Computed values

Task: estimate the DFT-HSE06 result for a neutral Rh vacancy (6-fold site) in MnRh5Se8 [I-4m2] (28-atom cell) (remark: doubtful).
Answer: net magnetic moment of the simulation cell (spin only) 7 μB and highest spin magnetic moment among all atomic sites 4.191 μB

Task: estimate the DFT (LDA) result for a lutetium substitutional on lanthanum (Lu_{La}) in cubic ZnIrYLa [F-43m] (1 in 8).
Answer: near-Fermi-level density of states (DOS, window half-width ≈ 0.4 eV) 0.597 states/eV per atom